Calculated properties

Q: What does BEEF-vdW on rev-vdW-DF2 geometries give for an ordered monolayer of the thiol C6H5F9S (R-SH → RS* + H*, R = 1H,1H,2H,2H-perfluorohexyl, H* on a surface anion) on clean monoclinic ZrO2(-111) (2.25 molecules per nm², 1 per cell) (remark: not checked against measurements)?
A: The reaction energy per molecule (from the uncoated surface and the gas, negative if favourable) is -1.47 eV.

Q: What does rev-vdW-DF2 give for an ordered monolayer of the amine C10H6F17N (R-NH2 → RNH2*, R = 1H,1H,2H,2H-perfluorodecyl) on clean GaN(10-10) (2.43 molecules per nm², 2 per cell) (remark: not checked against measurements; protons moved, so the layer isn't quite the equation's product)?
A: The reaction energy per molecule (from the uncoated surface and the gas, negative if favourable) is -2.79 eV and the reaction energy per area (from the uncoated surface and the gas, negative if favourable) is -6.8 eV/nm².

Q: What does BEEF-vdW on rev-vdW-DF2 geometries give for an ordered monolayer of the carboxylic acid C7H6O2 (R-COOH → RCOO* + ½ H2, R = phenyl) on bare CoSi2(111), ending in a Si-Co-Si trilayer (3.28 molecules per nm², 2 per cell) (remark: not checked against measurements)?
A: The reaction energy per molecule (from the uncoated surface and the gas, negative if favourable) is -1.14 eV and the work function of the uncoated surface is 5.37 eV.

Q: What does optB88-vdW on rev-vdW-DF2 geometries give for an ordered monolayer of the amine C4H11N (R-NH2 → RNH2*, R = butyl) on bare Rh(111) (4.02 molecules per nm², 1 per cell) (remark: not checked against measurements)?
A: The reaction energy per molecule (from the uncoated surface and the gas, negative if favourable) is -1.48 eV.

Task: estimate the rev-vdW-DF2 result for an ordered monolayer of the carboxylic acid C7H6O2 (R-COOH → RCOO* + ½ H2, R = phenyl) on bare Nb(110) (5.21 molecules per nm², 2 per cell) (remark: not checked against measurements; a carboxylate has bent over, and binds through its carbon too).
Answer: reaction energy per molecule (from the uncoated surface and the gas, negative if favourable) -3.01 eV and reaction energy per area (from the uncoated surface and the gas, negative if favourable) -15.7 eV/nm²

Task: estimate the rev-vdW-DF2 result for an ordered monolayer of the phosphonic acid C11H23O3P (R-PO(OH)2 → RPO3H* + ½ H2, R = undec-10-enyl) on bare NiAl(110) (4.33 molecules per nm², 1 per cell) (remark: not checked against measurements).
Answer: reaction energy per molecule (from the uncoated surface and the gas, negative if favourable) -3.15 eV, reaction energy per area (from the uncoated surface and the gas, negative if favourable) -13.6 eV/nm² and work function of the uncoated surface 4.95 eV

Task: estimate the rev-vdW-DF2 result for an ordered monolayer of the alkene C10H20 (Si-H* + R-CH=CH2 → Si-CH2CH2R*, R = octyl) on (110)-oriented silicon passivated with one hydrogen atom on each topmost atom (3.19 molecules per nm², 2 per cell) (remark: not checked against measurements).
Answer: reaction energy per molecule (from the uncoated surface and the gas, negative if favourable) -1.93 eV and reaction energy per area (from the uncoated surface and the gas, negative if favourable) -6.2 eV/nm²

Task: estimate the BEEF-vdW on rev-vdW-DF2 geometries result for an ordered monolayer of the phosphonic acid C6H7O3P (R-PO(OH)2 → RPO3H* + H*, R = phenyl, H* on a surface anion) on clean h-La2O3(0001) surface (3.74 molecules per nm², 2 per cell) (remark: not checked against measurements; protons moved, so the layer isn't quite the equation's product; includes a rearrangement of the surface).
Answer: reaction energy per molecule (from the uncoated surface and the gas, negative if favourable) -3.17 eV